Computed values

monoclinic Hf$_2$CoPd in C2/m, monoclinic | r2SCAN | average Bader volume of Hf: 14.2 Å3 | average Bader volume of Co: 17.7 Å3 | average Bader volume of Pd: 21.9 Å3
orthorhombic Sc$_6$Ir$_5$Sn in Immm, orthorhombic | r2SCAN | CIE L*: 72 | a* (CIELAB colour): 10 | color parameter b*: 15 | chroma C*: 18
tetragonal Ba$_2$Cu in I4/mmm, tetragonal | r2SCAN+rVV10 | absorptive part of the interband relative permittivity at 0.5 eV: 25 | absorptive part of the interband relative permittivity at 0.75 eV: 23 | absorptive part of the interband relative permittivity at 1 eV: 26 | absorptive part of the interband relative permittivity at 1.25 eV: 32 | absorptive part of the interband relative permittivity at 1.5 eV: 16 | absorptive part of the interband relative permittivity at 2 eV: 6.3
monoclinic BiSc$_4$TeSe$_2$ in P2/m, monoclinic | r2SCAN | real part of the relative permittivity at 633 nm: 1.9 | imaginary part of the relative permittivity at 633 nm: 8.7